crystal; space group; system; theory; remark; result
reaction MoCp2Cl2* → MoCpCl2* + (Cp)* on Mo(110) precovered with 14.3 Zn per nm²; -; 1.75 nm² cell; harmonic transition-state theory on RPBE//rev-vdW-DF2; "the path may rise further; only an estimate, as no saddle converged; may be too fast, as any rise to the separated fragments isn't counted"; "200 °C forward rate constant, log10(k/s⁻¹) -4.7; 300 °C forward rate constant, log10(k/s⁻¹) -1.5; 400 °C forward rate constant, log10(k/s⁻¹) 0.7; log10 of the reactive uptake coefficient per gas-surface collision at T = 300 °C -18.9"
monoclinic HfO2; P21/c; Ca on Hf's site next to interstitial Cu, charge 0, spin 1/2, about C1 symmetry, nucleus: Hf with 7 O at 2.05 to 2.22 Å and 1 Cu at 2.58 Å, 2.58 Å from the atom with the most spin; PBEsol on HSE06 geometries; -; Voronoi atomic spin population ρ -0.004 electrons
splitting of surface-bound NH₃ into surface-bound NH₂ and H on the rhodium (111) surface already carrying 1.9 ethylcyclopentadienyl ligands per square nanometer; -; 1.57 nm² cell; r²SCAN+rVV10//rev-vdW-DF2; "the same calculation in rev-vdW-DF2 missed its lab check on clean surfaces' barriers; the slab's lower magnetic state isn't used; the clean surface's cell may differ in width"; ΔΔE_TS (covered − clean, each vs. gas phase) 0.23 eV
hydroxylated α-Al₂O₃(0001) slab bearing 15.3 bridging OH per square nanometer of surface; -; band of the antisymmetric C-H stretch of CH3 bonded to Si (6 modes per cell) at the reacting site before the step O-SiMe3* + TiCl4 → O-TiCl3* + SiMe3Cl (earlier: SiMe3(NMe2) binds at O-H and loses NMe2 as HNMe2), 1.4 nm² cell; rev-vdW-DF2; not checked against measurements; IR intensity per cell with the field normal to the surface 30 km/mol
AlH(CH₃) on the Al/Ni-terminated (110) surface of NiAl at an initial CH₃ coverage of 5.3 nm⁻²; -; 0.94 nm² cell; rev-vdW-DF2; -; "net adsorbate charge (Bader partitioning of the electron density) 0.58 e; adsorption-induced work function shift Δφ -0.06 eV; ω_max of the adsorbate (harmonic) 3017 cm^-1"
an extra Ga atom in hydrogenated amorphous silicon carbonitride (SiCN:H) with 21% H; -; charge +2, Fermi level at mid-gap, mean over cells' lowest sites; r2SCAN; "not checked against measurements; the glass is a bond-switching model; the guest binds to a flaw of the glass in some cells; the glass settled further in some cells"; "solution energy with bulk gallium as the reference state 1.83 eV; incorporation energy relative to an isolated Ga atom -1.01 eV"
a shorted capacitor of tetragonal (P4mm) BaTiO3 (001) between Pt(001) electrodes; -; 25 cation planes thick, ending in BaO, fcc Pt strained to fit the film, abrupt single-domain model; PBEsol on r²SCAN+rVV10 geometries; not checked against measurements; internal electric field along the film normal (positive along the polarization) 0.9 MV/cm
reaction ScCp2Cl* + SiCl3* → ScCp2* + SiCl4* on Sc/Si-terminated ScSi(010) (axes c < a < b); -; -; harmonic transition-state theory on optB88-vdW//rev-vdW-DF2; "the same calculation in rev-vdW-DF2 missed its lab check on barriers; the path's real top is probably higher; only an estimate, as no saddle converged; a reactant or product has no intact minimum"; "log10 k_fwd (s⁻¹ per site, unit coverages) at 200 °C -5.0; log10 k_fwd (s⁻¹ per site, unit coverages) at 300 °C -1.9; log10 k_fwd (s⁻¹ per site, unit coverages) at 400 °C 0.2"
zinc-blende CdTe; -; Teᵢ center, net spin 0 μB at charge +2 and 1 μB at charge +1; DD-r²SCAN; "the same atoms are lower as another defect; one vibration describes it poorly; the carrier changes its orbital on the way; such barriers missed their lab check, and real ones can be far lower"; classical activation energy for hole capture at charge +1, from the CC diagram 0.32 eV
non-crystalline In-Ga oxide of metal composition In:Ga = 2:1; -; "O atom (bonded to 2 In and 1 Ga; 2.93 Å from the defect) at interstitial H (charge -1; as H on metal; nearest metals In at 1.9 Å, In at 2.3 Å, Ga at 3.0 Å, Ga at 3.1 Å and In at 3.2 Å)"; HSE06 on r²SCAN geometries; "such values missed their lab check; a learned potential made the glass; usually not the lowest form at this charge"; C_Q(¹⁷O) 6.25 MHz
amorphous 2:3:1 indium-gallium-zinc oxide; -; "O atom (neighbours Ga at 1.89 Å (which has 3 O), Zn at 1.99 Å (4 O), Zn at 2.01 Å (4 O), Zn at 2.20 Å (5 O); 3.11 Å from the defect) at an O vacancy (charge +1; the missing O was bonded to 1 In and 2 Ga; nearest metals In at 1.4 Å, Ga at 2.0 Å, Ga at 2.4 Å, In at 3.3 Å and Zn at 3.5 Å)"; LAK on r²SCAN geometries; "a learned potential made the glass; this form is never the stable one in HSE06"; "s-channel spin population in the atom's projector augmented-wave sphere 0.005 electrons; l = 1 projected spin population in the atom's PAW augmentation sphere 0.060 electrons"
rock-salt MgO; -; Sc_Mg–Hᵢ pair, charge +1, spin 1/2, about C3v symmetry, nucleus: Sc with 1 H at 1.93 Å and 6 O at 2.11 to 2.13 Å, part of the defect, 1.93 Å from the atom with the most spin; HSE06; "not checked against measurements; this charge is never the stable one"; "⁴⁵Sc quadrupolar coupling constant C_Q 4.07 MHz; electric field gradient asymmetry parameter 0.00"
non-crystalline In-Zn oxide of metal composition In:Zn = 1:1; -; "O atom (bonded to 2 In and 1 Zn; to 3 In and 1 Zn without the defect; 3.04 Å from the defect) at an O vacancy holding one H (charge -1; as H on metal; the missing O was bonded to 3 In; nearest metals In at 2.1 Å, In at 2.2 Å, In at 2.3 Å, Zn at 3.1 Å and Zn at 3.2 Å)"; r2SCAN; "not checked against measurements; a learned potential made the glass; it may ionize in a larger cell; metals trap two of the electrons, and in HSE06 such forms are almost never as stable as charge +1; without the cell's charged background, about 0.2 eV higher per unit of positive charge; with the core hole its sign may differ"; "initial-state O 1s binding energy relative to the average for oxygen in the defect-free film -0.01 eV; change in the atom's initial-state O 1s binding energy on introducing the defect -0.08 eV"
bare TiO₂ anatase (101) surface; -; N atom (bonded to 2 C and Si) of intact adsorbed SiH(NMe2)3, coverage 0.86 per nm²; PBEsol ΔSCF on r²SCAN+rVV10 geometries; "its lab check passed, but had no case like this; at best metastable, as a reacted form is lower"; N 1s binding energy (referenced to the vacuum level of the adsorbate-free surface, calibrated to one measured line) 404.47 eV
bulk Ge (Fd-3m) containing Mg_Ge defects at a site fraction of 0.781% (3.4×10²⁰ cm⁻³); -; periodic array of neutral dopants, at the undoped r2SCAN lattice, no spin-orbit coupling, conduction band edge taken at L; r2SCAN; the same calculation in HSE06 missed its lab check; "increase in the absorption threshold energy on adding the same number of holes to the undoped host in jellium 0.634 eV; m*_opt (undoped host + jellium, same hole concentration) 0.288 m0; bare plasma energy of the undoped host with the same number of holes in jellium 1.81 eV"
gas-phase dissociative ionization e⁻ + TeCl(NMe2) → TeCl + NMe2⁺ (rearranged) + 2 e⁻; -; -; r²SCAN-D4//ωB97X-D3(BJ); not checked against measurements; minimum energy thermochemically required for the reaction at 0 K 7.78 eV